Calculated properties

According to rev-vdW-DF2, the reaction Zr(CH3O)* → Zr* + CH3O* on Si-terminated ZrSi2(021) (axes c < a < b) (remark: a much lower path may exist) has a Zr-O bond length in the transition state (breaking bond) of 3.20 Å, a magnitude of the imaginary frequency at the transition state in the rigid-slab approximation of 133 cm^-1, a transition-state net Bader charge of the adsorbate of 0.15 e and a zero-point energy correction to the forward activation energy of -0.01 eV.